BaSiN2 (R3m) (keeping the PbSiN2 lattice) was studied in PBE+D3(BJ) (remark: without LO-TO splitting), where its highest phonon wavenumber at q = 0 (without LO–TO splitting) equals 1003 cm^-1.

Within DFT (PBEsol), Pb2ZrHfO6 (P4/mmm) (keeping the Pb2ZrTiO6 lattice) is found to have an avg. NN distance rNN of 2.177 Å and a mean Hf-site bond distance (CN = 6) of 2.011 Å.